Relaxed structures from a DFT study of Se on As's site at the As core of the 30° Shockley partial in GaAs (F-43m)

They can include metastable forms and reference structures, such as a clean host or a free molecule. Learned potentials proposed many of the starting structures, and made any amorphous part.

The defect in the dipole's cell (As287Ga288Se, charge -1), relaxed in r2SCAN:
576
Lattice="21.4436 -19.6645 0.9696 20.3312 19.6645 -0.8532 0 0 16.0337" pbc="T T T"
As 12.498 9.407 -0.359
Ga 28.73 10.249 -0.288
As 17.194 6.13 -0.184
As 24.156 6.127 -0.151
Ga 19.515 6.941 -0.15
Ga 26.461 6.948 -0.205
As 19.493 9.396 -0.162
As 26.433 9.401 -0.209
Ga 14.831 10.216 -0.232
Ga 21.81 10.213 -0.156
As 14.857 12.677 -0.203
Ga 24.131 13.491 -0.152
As 21.915 2.853 -0.072
Ga 17.251 3.675 -0.118
Ga 24.219 3.674 -0.098
As 21.817 12.668 -0.12
Ga 17.189 13.488 -0.129
As 24.166 15.945 -0.074
Ga 15.106 0.404 0.04
Ga 22.026 0.4 0.045
As 17.252 15.943 -0.042
Ga 19.584 16.775 -0.013
As 12.824 -0.438 0.102
Ga 26.861 -2.858 0.237
Ga 12.948 -2.885 0.27
As 29.296 -6.939 0.403
Ga 10.698 -6.169 0.445
As 10.669 -3.729 0.423
As 31.643 -3.586 0.395
Ga 31.624 -6.068 0.496
As 8.393 -6.979 0.594
Ga 6.143 -2.885 0.713
Ga 33.999 -2.807 0.863
As 6.285 -0.42 0.869
Ga 4.008 0.422 0.946
As 41.209 -0.426 1.116
Ga 38.926 0.412 1.171
As 4.239 2.877 1.207
As 34.16 -0.365 1.282
Ga 6.601 3.67 1.274
As 6.647 6.133 1.378
Ga 34.49 3.748 1.507
As 34.529 6.19 1.536
Ga 8.99 6.923 1.555
Ga 11.33 10.252 1.618
As 11.401 2.797 1.694
As 32.19 2.997 1.675
As 13.683 6.119 1.723
Ga 29.911 7.007 1.671
As 29.892 9.447 1.692
Ga 13.727 3.657 1.8
Ga 27.68 3.683 1.85
As 27.625 6.14 1.79
Ga 16.012 6.938 1.806
As 16.001 9.398 1.786
As 22.966 9.393 1.844
Ga 18.327 10.212 1.839
Ga 25.276 10.21 1.806
As 25.269 12.661 1.84
As 18.429 2.856 1.908
As 25.384 2.858 1.91
Ga 20.742 3.67 1.919
As 20.681 6.123 1.862
Ga 22.994 6.939 1.853
As 18.345 12.669 1.876
Ga 20.667 13.49 1.894
As 23.221 -0.42 2.046
As 30.042 -0.409 1.953
Ga 25.52 0.404 2.008
As 20.721 15.946 1.979
Ga 23.043 16.781 1.957
Se 9.488 -0.591 2.073
As 16.244 -0.414 2.083
Ga 11.714 0.387 2.116
Ga 18.55 0.405 2.053
As 18.731 -16.789 2.212
Ga 21.045 -15.96 2.181
As 21.045 -3.686 2.187
Ga 16.392 -2.864 2.204
Ga 23.356 -2.872 2.19
As 21.11 -13.504 2.255
Ga 16.501 -12.668 2.312
Ga 23.431 -12.686 2.267
As 16.505 -10.218 2.332
As 23.453 -10.229 2.292
Ga 18.814 -9.405 2.29
Ga 25.779 -9.419 2.337
As 18.792 -6.953 2.27
As 25.771 -6.961 2.307
Ga 14.148 -6.143 2.339
Ga 21.103 -6.139 2.256
As 14.097 -3.692 2.282
As 28.053 -3.681 2.284
Ga 30.373 -2.822 2.32
Ga 11.868 -9.403 2.447
Ga 28.095 -6.137 2.379
Ga 32.168 0.656 2.376
As 30.453 -10.262 2.486
As 11.841 -6.951 2.456
As 32.794 -6.935 2.537
Ga 9.545 -2.996 2.483
Ga 7.242 -6.189 2.624
As 7.242 -3.744 2.694
Ga 35.136 -6.15 2.759
As 35.19 -3.692 2.845
Ga 37.547 -2.891 2.941
Ga 7.416 0.422 2.925
As 2.874 -0.418 2.958
Ga 0.578 0.416 3.028
As 37.784 -0.438 3.154
Ga 35.503 0.365 3.249
As 7.787 2.838 3.299
As 35.618 2.854 3.46
Ga 10.167 3.583 3.63
As 10.161 6.07 3.601
Ga 33.377 7.003 3.552
Ga 31.084 3.852 3.689
As 31.051 6.267 3.678
Ga 12.491 6.926 3.702
As 12.495 9.403 3.651
Ga 28.739 10.229 3.721
As 14.926 2.847 3.846
As 28.842 2.864 3.841
As 17.189 6.124 3.826
Ga 26.466 6.951 3.801
As 19.491 9.393 3.845
As 26.434 9.402 3.8
Ga 14.827 10.219 3.777
As 14.849 12.682 3.807
As 21.917 2.853 3.932
Ga 17.249 3.669 3.893
Ga 24.219 3.671 3.908
As 24.161 6.125 3.855
Ga 19.511 6.937 3.859
Ga 21.809 10.21 3.853
As 21.817 12.666 3.889
Ga 17.182 13.489 3.883
Ga 24.131 13.486 3.863
As 24.171 15.943 3.942
As 19.756 -0.417 4.049
Ga 22.053 0.401 4.035
Ga 28.914 0.382 3.978
As 17.239 15.945 3.976
Ga 19.57 16.777 3.997
As 26.63 -0.422 4.054
Ga 15.064 0.4 4.083
As 22.193 -16.785 4.176
Ga 17.58 -15.965 4.233
Ga 24.525 -15.961 4.187
As 17.572 -3.688 4.203
As 24.534 -3.695 4.218
Ga 19.874 -2.869 4.177
As 12.75 -0.439 4.203
As 17.643 -13.506 4.298
As 24.591 -13.503 4.273
Ga 19.954 -12.686 4.266
Ga 26.925 -12.694 4.34
As 19.97 -10.229 4.291
Ga 15.348 -9.407 4.344
Ga 22.286 -9.413 4.292
As 15.325 -6.959 4.326
As 22.27 -6.959 4.269
Ga 17.629 -6.14 4.271
Ga 24.59 -6.148 4.296
Ga 12.946 -2.888 4.296
Ga 26.85 -2.867 4.252
As 13.044 -10.223 4.419
As 26.954 -10.23 4.356
As 29.3 -6.936 4.41
As 31.658 -3.584 4.4
Ga 29.288 -9.412 4.463
Ga 10.684 -6.152 4.489
Ga 31.629 -6.068 4.502
As 10.653 -3.686 4.53
As 8.39 -6.991 4.611
Ga 6.155 -2.908 4.752
Ga 34.038 -2.845 4.855
As 6.343 -0.447 4.934
Ga 32.25 0.653 4.86
Ga 4.045 0.417 4.977
As 41.169 -0.422 5.125
Ga 38.876 0.413 5.201
As 4.242 2.874 5.22
As 34.371 -0.431 5.276
Ga 6.594 3.677 5.297
As 6.646 6.138 5.384
Ga 34.51 3.754 5.48
As 34.536 6.194 5.532
As 32.227 2.977 5.637
Ga 8.988 6.926 5.568
Ga 11.329 10.254 5.627
As 11.384 2.778 5.725
As 13.677 6.109 5.736
Ga 29.905 7.008 5.711
As 29.892 9.443 5.716
Ga 13.721 3.642 5.817
Ga 27.671 3.684 5.827
As 27.619 6.14 5.799
Ga 16.008 6.933 5.815
As 15.998 9.393 5.792
Ga 18.325 10.206 5.847
Ga 25.273 10.2 5.817
As 30.24 -0.351 5.948
As 18.44 2.856 5.913
As 25.377 2.855 5.918
Ga 20.75 3.67 5.926
As 20.683 6.123 5.868
Ga 22.995 6.936 5.859
As 22.963 9.388 5.853
As 25.261 12.649 5.855
As 18.343 12.663 5.881
Ga 20.664 13.486 5.902
Ga 18.599 0.406 6.036
Ga 25.484 0.402 6.042
As 20.714 15.941 5.982
Ga 23.03 16.779 5.967
As 16.312 -0.425 6.054
As 23.196 -0.424 6.065
As 18.72 -16.787 6.223
Ga 21.038 -15.959 6.192
As 21.043 -3.688 6.195
Ga 16.416 -2.877 6.204
Ga 23.353 -2.875 6.2
As 21.106 -13.502 6.264
Ga 16.506 -12.666 6.315
Ga 23.428 -12.683 6.276
As 16.507 -10.218 6.338
As 23.454 -10.225 6.3
Ga 18.815 -9.406 6.297
Ga 25.781 -9.413 6.349
As 18.791 -6.954 6.277
As 25.778 -6.952 6.317
Ga 14.168 -6.165 6.339
Ga 21.102 -6.141 6.265
As 14.128 -3.715 6.278
As 28.075 -3.66 6.289
Ga 30.401 -2.784 6.319
Ga 11.613 0.368 6.267
Ga 11.882 -9.45 6.438
As 11.875 -7.014 6.434
Ga 28.106 -6.123 6.386
As 30.452 -10.261 6.495
As 32.79 -6.934 6.547
Ga 7.234 -6.211 6.643
Ga 9.526 -3.004 6.637
As 7.228 -3.774 6.735
Ga 35.13 -6.148 6.777
As 35.174 -3.689 6.879
As 2.847 -0.419 6.948
Ga 37.524 -2.877 6.958
Ga 0.566 0.42 7.01
Ga 7.35 0.424 7.025
As 37.7 -0.416 7.196
As 9.522 -0.621 7.293
Ga 35.407 0.447 7.331
As 7.758 2.848 7.32
As 35.597 2.906 7.479
Ga 10.153 3.593 7.649
As 10.156 6.076 7.613
Ga 33.378 6.98 7.561
Ga 31.084 3.728 7.676
As 31.071 6.179 7.677
Ga 12.489 6.929 7.712
As 12.494 9.404 7.658
Ga 28.728 10.227 7.734
As 28.812 2.884 7.84
As 17.197 6.131 7.834
Ga 26.46 6.939 7.812
As 26.43 9.389 7.81
Ga 14.829 10.213 7.785
As 14.854 12.674 7.812
Ga 28.997 0.44 7.913
As 14.951 2.848 7.851
As 21.918 2.851 7.943
Ga 17.263 3.678 7.898
Ga 24.221 3.672 7.918
As 24.155 6.123 7.865
Ga 19.517 6.941 7.866
As 19.491 9.394 7.855
Ga 21.808 10.209 7.862
As 21.808 12.662 7.899
Ga 17.185 13.486 7.887
Ga 24.12 13.481 7.875
As 26.696 -0.411 8.032
As 17.243 15.941 7.973
As 24.142 15.934 7.954
Ga 19.571 16.776 8.002
As 12.969 -0.464 8.145
As 19.747 -0.418 8.067
Ga 15.214 0.406 8.059
Ga 22.04 0.399 8.054
As 22.19 -16.784 8.183
Ga 17.578 -15.957 8.247
Ga 24.522 -15.958 8.201
As 17.576 -3.692 8.216
As 24.541 -3.686 8.225
Ga 19.876 -2.87 8.188
As 17.639 -13.499 8.309
As 24.589 -13.501 8.279
Ga 19.951 -12.682 8.276
As 19.969 -10.225 8.3
Ga 22.286 -9.41 8.301
As 15.326 -6.97 8.339
As 22.272 -6.954 8.278
Ga 17.629 -6.144 8.282
Ga 24.593 -6.142 8.303
Ga 12.99 -2.925 8.295
Ga 26.86 -2.859 8.253
Ga 26.926 -12.702 8.355
As 13.041 -10.242 8.433
As 26.954 -10.235 8.367
Ga 15.345 -9.419 8.354
As 29.295 -6.937 8.42
As 31.643 -3.585 8.412
Ga 29.286 -9.412 8.472
Ga 10.736 -6.307 8.479
Ga 31.624 -6.067 8.513
As 10.76 -3.901 8.494
As 8.397 -7.005 8.621
Ga 6.109 -2.894 8.763
Ga 34 -2.806 8.879
As 6.153 -0.429 8.954
Ga 3.911 0.434 9.007
As 41.189 -0.425 9.118
Ga 38.911 0.414 9.177
As 4.222 2.88 9.238
As 34.163 -0.363 9.297
Ga 6.593 3.665 9.327
As 6.642 6.13 9.405
Ga 34.489 3.749 9.525
As 34.527 6.191 9.556
Ga 8.985 6.925 9.583
Ga 11.328 10.253 9.636
As 11.432 2.797 9.71
As 32.189 2.996 9.693
As 13.691 6.126 9.74
Ga 29.909 6.995 9.689
As 29.896 9.431 9.711
As 9.589 -0.635 9.85
Ga 13.746 3.667 9.817
As 27.623 6.134 9.808
Ga 16.018 6.944 9.823
As 16.002 9.401 9.802
Ga 25.276 10.207 9.823
As 18.442 2.858 9.924
As 25.382 2.855 9.928
Ga 20.75 3.673 9.934
Ga 27.679 3.678 9.867
As 20.685 6.126 9.878
Ga 22.996 6.939 9.87
As 22.966 9.391 9.861
Ga 18.327 10.212 9.857
As 18.338 12.668 9.893
As 25.271 12.656 9.858
Ga 20.658 13.487 9.913
As 30.042 -0.408 9.972
Ga 25.518 0.402 10.027
As 20.7 15.941 9.996
Ga 23.013 16.776 9.98
As 16.327 -0.422 10.093
As 23.218 -0.42 10.066
Ga 11.785 0.377 10.097
Ga 18.606 0.408 10.067
As 18.724 -16.787 10.228
Ga 21.037 -15.956 10.2
As 21.045 -3.685 10.207
Ga 16.424 -2.874 10.217
Ga 23.356 -2.871 10.209
As 21.105 -13.501 10.272
Ga 16.5 -12.669 10.33
Ga 23.427 -12.683 10.286
As 23.45 -10.227 10.309
Ga 18.813 -9.406 10.308
As 18.791 -6.953 10.29
As 25.769 -6.96 10.326
Ga 21.103 -6.139 10.274
As 14.14 -3.718 10.3
As 28.051 -3.679 10.302
Ga 30.372 -2.821 10.338
As 16.504 -10.219 10.352
Ga 25.777 -9.418 10.358
Ga 14.171 -6.168 10.353
Ga 28.094 -6.136 10.397
Ga 32.169 0.656 10.394
As 30.45 -10.261 10.504
Ga 11.891 -9.469 10.466
As 11.889 -7.042 10.476
Ga 9.583 -3.029 10.452
As 32.793 -6.934 10.553
Ga 7.243 -6.186 10.644
As 7.259 -3.746 10.713
Ga 35.135 -6.149 10.775
As 35.188 -3.692 10.862
Ga 7.495 0.358 10.907
Ga 37.544 -2.889 10.958
As 2.779 -0.423 10.984
Ga 0.513 0.422 11.046
As 37.784 -0.436 11.171
Ga 35.504 0.366 11.267
As 7.812 2.799 11.314
As 35.615 2.856 11.48
Ga 10.186 3.576 11.648
As 10.168 6.067 11.613
Ga 33.38 6.997 11.583
Ga 31.084 3.85 11.708
As 31.051 6.265 11.699
Ga 12.493 6.931 11.717
As 12.496 9.407 11.666
Ga 28.738 10.229 11.735
As 17.198 6.13 11.842
Ga 26.466 6.95 11.818
As 26.435 9.399 11.816
Ga 14.828 10.221 11.794
As 14.848 12.684 11.824
As 14.945 2.854 11.858
As 28.842 2.863 11.86
Ga 17.259 3.677 11.906
Ga 24.219 3.671 11.926
As 24.16 6.125 11.872
Ga 19.517 6.942 11.875
As 19.493 9.396 11.862
Ga 21.81 10.212 11.869
As 21.816 12.666 11.904
Ga 17.18 13.49 11.901
Ga 24.128 13.489 11.876
As 24.167 15.942 11.947
Ga 28.913 0.382 11.997
As 21.917 2.854 11.951
As 17.234 15.945 11.995
Ga 19.563 16.777 12.019
As 12.866 -0.437 12.149
As 19.76 -0.415 12.086
As 26.628 -0.422 12.074
Ga 15.136 0.405 12.061
Ga 22.055 0.402 12.062
As 22.178 -16.782 12.196
Ga 24.513 -15.953 12.215
As 17.577 -3.687 12.233
As 24.532 -3.693 12.237
Ga 19.877 -2.867 12.201
Ga 17.576 -15.963 12.252
As 17.64 -13.504 12.318
As 24.585 -13.497 12.291
Ga 19.951 -12.684 12.286
As 19.967 -10.227 12.311
Ga 22.284 -9.411 12.31
As 22.267 -6.957 12.289
Ga 17.63 -6.139 12.295
Ga 24.588 -6.146 12.314
Ga 12.958 -2.893 12.282
Ga 26.849 -2.866 12.271
Ga 26.924 -12.699 12.367
As 26.954 -10.233 12.376
Ga 15.349 -9.408 12.368
As 15.328 -6.96 12.357
As 29.299 -6.936 12.428
As 31.658 -3.584 12.417
As 13.048 -10.232 12.462
Ga 29.287 -9.411 12.482
Ga 10.716 -6.206 12.465
Ga 31.629 -6.068 12.519
As 10.699 -3.776 12.472
As 8.402 -6.995 12.62
Ga 6.141 -2.872 12.751
Ga 34.038 -2.845 12.873
As 6.254 -0.416 12.901
Ga 32.253 0.651 12.878
Ga 3.987 0.418 12.962
As 41.151 -0.423 13.161
Ga 38.865 0.413 13.228
As 4.238 2.871 13.231
As 34.374 -0.432 13.296
Ga 6.612 3.636 13.311
As 6.652 6.112 13.4
Ga 34.51 3.754 13.504
As 34.536 6.194 13.563
Ga 8.991 6.918 13.58
Ga 11.329 10.252 13.644
As 9.439 -0.572 13.725
As 11.424 2.79 13.721
As 32.227 2.976 13.656
As 13.69 6.125 13.747
Ga 29.905 7.014 13.729
As 29.892 9.45 13.734
Ga 13.731 3.663 13.824
Ga 27.671 3.687 13.846
As 27.62 6.143 13.817
Ga 16.015 6.943 13.829
As 16.003 9.401 13.808
Ga 25.276 10.21 13.831
As 18.437 2.858 13.933
As 25.376 2.857 13.937
Ga 20.747 3.672 13.945
As 20.684 6.125 13.886
Ga 22.996 6.939 13.876
As 22.967 9.392 13.869
Ga 18.329 10.212 13.863
As 18.346 12.667 13.898
As 25.271 12.66 13.862
Ga 20.667 13.489 13.917
As 30.242 -0.351 13.966
As 20.719 15.943 13.998
Ga 23.038 16.78 13.975
As 16.287 -0.415 14.091
As 23.193 -0.423 14.092
Ga 11.606 0.344 14.112
Ga 18.58 0.408 14.07
Ga 25.482 0.403 14.064
As 18.715 -16.788 14.242
Ga 21.032 -15.958 14.212
As 21.04 -3.686 14.22
Ga 16.403 -2.867 14.225
Ga 23.351 -2.873 14.221
As 21.104 -13.501 14.283
Ga 16.505 -12.664 14.337
Ga 23.426 -12.68 14.296
As 23.453 -10.223 14.318
Ga 18.813 -9.403 14.32
As 18.789 -6.951 14.303
As 25.778 -6.952 14.334
Ga 21.1 -6.139 14.286
As 14.111 -3.695 14.298
As 28.076 -3.66 14.306
Ga 30.401 -2.784 14.337
As 16.505 -10.215 14.364
Ga 25.781 -9.412 14.366
Ga 14.158 -6.146 14.36
Ga 28.106 -6.123 14.403
As 30.452 -10.266 14.51
Ga 11.877 -9.425 14.474
As 11.862 -6.984 14.47
Ga 9.53 -2.86 14.462
As 32.79 -6.935 14.564
Ga 7.242 -6.177 14.642
As 7.258 -3.742 14.713
Ga 35.13 -6.148 14.796
As 35.174 -3.689 14.898
Ga 7.571 0.36 14.936
Ga 37.526 -2.878 14.979
As 2.851 -0.42 14.966
Ga 0.572 0.419 15.039
As 37.702 -0.419 15.226
As 7.794 2.813 15.334
Ga 35.409 0.444 15.355
As 35.6 2.902 15.499
Ga 10.158 3.588 15.631
As 10.167 6.074 15.623
Ga 33.373 6.997 15.586
Ga 31.085 3.732 15.693
As 31.071 6.184 15.695
Ga 12.493 6.932 15.723
Ga 28.999 0.442 15.929
As 14.935 2.852 15.865
As 28.814 2.887 15.857
As 26.699 -0.41 16.05
As 19.726 -0.416 16.098
As 22.193 -16.784 16.197
Ga 24.527 -15.958 16.208
As 17.56 -3.683 16.24
As 24.542 -3.686 16.242
Ga 19.863 -2.867 16.21
Ga 17.579 -15.959 16.267
As 17.641 -13.501 16.328
As 24.591 -13.502 16.295
Ga 19.953 -12.683 16.295
As 19.972 -10.226 16.318
Ga 22.288 -9.41 16.319
As 22.274 -6.955 16.295
Ga 17.619 -6.136 16.304
Ga 24.594 -6.142 16.32
Ga 26.93 -12.705 16.36
As 26.956 -10.238 16.38
Ga 15.34 -9.405 16.375
As 15.313 -6.954 16.363
As 13.032 -10.219 16.466
Ga 29.287 -9.415 16.486
